DFT results

r2SCAN gives Cu4O(AsO4)2 [Pnma, no. 62] an energy offset ΔE to the next same-spin valence band of 0.00 eV.
r²SCAN+U gives NaCeCu2F8 [I422, no. 97] an energy offset ΔE to the next same-spin valence band of 1.96 eV.